Formula, Symmetry, Theory, Mean atomic volume [Å³ per atom]
Al₂NP, Pmn2₁, HSE, 14.6